DFT results

At the optB88-vdW//rev-vdW-DF2 level, CH3CO(a) → CH3C(a) + O(a) on RhAl(110)-Al/Rh (remark: not checked against measurements) shows a reaction energy relative to isolated adsorbed species, without coadsorbate interactions of 0.06 eV.
According to ωB97M-V//PBE0-D3(BJ), the gas-phase reaction Sb(OiPr)3 + NH3 → Sb(NH2)(OiPr)2 + iPrOH (remark: not checked against measurements) has a reaction enthalpy at 298 K of 35.9 kJ mol⁻¹, a G(products) − G(reactants) at 298 K and 1 bar of 24 kJ mol⁻¹, a G(products) − G(reactants) at 500 K and 1 bar of 14 kJ mol⁻¹ and a G(products) − G(reactants) at 700 K and 1 bar of 2 kJ mol⁻¹.
According to DFT (PBEsol), Zn grain boundary diffusion along the Σ9 (221)[1-10] symmetric tilt boundary in fcc Al (remark: the same calculation in r2SCAN missed its lab check) has a ΔE_sub of Zn relative to the most stable Zn state there of 0.00 eV, an E(Zn_Al + V_Al pair) − E(most stable Zn state there) of 0.42 eV and an energy difference between the Zn interstitial or interstitialcy and the most stable state of Zn there of 0.25 eV.
At the DFT (r2SCAN) level, a copper-on-aluminum substitution in Ti2AlN in P63/mmc, No. 194 shows a QTAIM atomic charge q(Cu) of -1.20 e, an atomic magnetic moment of copper of 0.0 μB, an Ω_rel of -0.8 Å^3, a minimum Cu-Ti distance of 2.82 Å and a minimum Cu-Al distance of 2.90 Å.
At the optB88-vdW//r2SCAN+rVV10 level, the reaction [C2H5O]* + MoCl5 → Cl* + [C2H5O]MoCl4 at a full inhibitor layer of ethanol (bound by EtOH + OH* → C2H5O* + H2O; 5.6 per nm²) on Cu2O(100) slab with 5.6 bridge-bonded OH per nm² (native Cu oxide model) (1.43 nm² periodic slab model) (remark: not checked against measurements; from a constrained structure, not a true saddle) shows a transition-state energy referenced to the reactants at infinite separation of 0.04 eV.
According to r2SCAN+rVV10, Hf in place of Zr at the 180° domain wall on (100) in polar orthorhombic (Pca21) ZrO2 (with the tetragonal pattern kept and the polar layers in register, charge 0, defect at (0, 0, 0) of the non-polar parent's cell, one defect per 51 Å² of wall, wall moving with oxygen staying in its cation tetrahedron) (remark: not checked against measurements; the fixed cell favours places midway through a step; depends on the cell's width) has a barrier to the wall stepping through the defect in the more favourable direction of 0.220 eV, a barrier to the wall stepping through the defect in the less favorable direction of 0.221 eV, a largest overall uphill energy for the domain wall to get past the defect, easier of the two directions of 0.225 eV and a ΔE_barrier for the DW to pass the defect, overall, harder direction of 0.225 eV.
According to hybrid DFT (HSE06), Fe on Zr's site in monoclinic ZrO2 in P21/c (in its lowest form at each charge) (remark: not checked against measurements) has a defect relaxation volume in charge state -1 at EF = E_VBM of -2.4 Å^3 and a relaxation volume for q = -1, EF at the CBM of -1.8 Å^3.
According to r2SCAN+rVV10, one Al atom on free-standing single-layer 1H-MoS2 with a lone substitutional Nb on one Mo position (relaxed adsorption geometry) (remark: this method missed its lab check) has a d⊥ from the sheet mid-plane of 3.28 Å.
At the hybrid DFT (HSE06) level, an aluminum-on-tantalum substitution in anosovite-type Ta3N5 (8f position, CN = 6 (N), average neighbour distance 2.09 Å) shows a (-2/+2) level relative to the valence band maximum of 1.14 eV and a (-2/+2) level's depth below the conduction band minimum of 1.13 eV.
At the r2SCAN+rVV10 level, t-ZrO2:Mg (P42/nmc) with 3.12% Mg on the cation sublattice and 1.56% charge-compensating V_O on the O sublattice (epitaxial constraint: polar phase (001), biaxial strain 0%, orientation of lowest energy for this phase, 1 SQS, Zr31MgO63) shows a ρ of 5.931 g/cm3 and an effective polar phonon wavenumber of 198 cm^-1.
At the rev-vdW-DF2 level, an ordered monolayer of the phosphonic acid C12H27O3P (R-PO(OH)2 → RPO3* + H2, R = dodecyl) on bare Cu(100) (5.26 molecules per nm², 2 per cell) (remark: not checked against measurements) shows a monolayer formation energy per molecule from the uncoated substrate and the vapor (negative values favorable) of -1.26 eV, a grafting energy per unit area from the vapour onto the ungrafted surface (negative = favourable) of -6.6 eV/nm² and a bare-surface work function Φ0 of 4.81 eV.
At the hybrid DFT (HSE06) level, Al(i) diffusion in C in Fd-3m, No. 227 (path: the lowest for long-range travel, charge +3) shows a migration barrier of 2.06 eV.
At the HSE06 on r2SCAN geometries level, a Zn atom (bonded to 4 O; 2.43 Å from the defect) at an O vacancy holding two H (charge +2; as one H on metal and a hydroxyl; the missing O was bonded to 1 In and 3 Zn; nearest metals Zn at 2.0 Å, Zn at 2.3 Å, Zn at 2.4 Å, In at 2.4 Å and Zn at 3.2 Å) in non-crystalline In-Zn oxide of metal composition In:Zn = 1:3 (remark: such values missed their lab check; a learned potential made the glass; the sign means little, as η is near 1) shows a ⁶⁷Zn quadrupolar coupling constant C_Q of -24.9 MHz.
At the DFT (PBEsol) level, Al on Si's site in fluorite-type CoSi2 in Fm-3m (remark: not checked against measurements) shows an elastic dipole P, with Pij = P δij (positive for expansion of the host) of 3.7 eV.
According to DFT (r2SCAN), a Ga atom (neighbours O at 1.84, 1.85, 1.88 and 1.88 Å; nearest metal Ga at 2.97 Å; 4.73 Å from the defect) at an O vacancy (charge +1; the missing O was bonded to 2 Ga and 1 Zn; nearest metals Ga at 1.9 Å, Ga at 2.0 Å, Zn at 2.5 Å, Ga at 3.0 Å and Ga at 3.2 Å) in non-crystalline Ga-Zn oxide of metal composition Ga:Zn = 5:1 (remark: a learned potential made the glass; this form is never the stable one in HSE06) has a s-orbital spin population in the atom's PAW sphere of 0.004 electrons, an atomic p spin population (PAW sphere) of 0.004 electrons and a d-orbital spin population in the atom's PAW sphere of 0.001 electrons.
At the r2SCAN on r2SCAN+rVV10 geometries level, a Hf atom (in C8H25HfN4; bonded to 4 N, and to O of the surface) of reacted Hf(NMe2)4 (turned into C8H25HfN4 (with H from the slab, on O)) on β-Si3N4(0001) (6.0 OH/nm², 6.0 NH/nm²) (coverage 0.67 × 10¹⁴ cm⁻²) (remark: the surface is metastable, as it has a lower form; other products may be lower) shows a ground-state Bader charge of Hf of 2.40 e, a Q_Bader of Hf (final state, incl. core-hole charge) of 2.40 e and a gain in QTAIM electron population of the adsorbate due to the core hole (exaggerates the charge transfer) of 0.14.